Simulation summary

crystal & space group & system & theory & result \\
\hline
ordered Hf₀.₇₅Zr₀.₂₅N & Imm2 & - & PET-OMat-S (machine-learned potential) & mean atomic volume 11.8 Å^3/atom \\
Mn₂HfTiO₆ & R3 & biaxial ε∥ = -1%, (0001) plane & DFT (LDA) & a 5.075 Å; c-axis lattice parameter 14.10 Å; crystal density 6.846 g/cc; mean NN distance 1.963 Å; shortest O–neighbor distance in the first coordination shell 1.913 Å; largest O–ligand distance in the first coordination shell 2.196 Å \\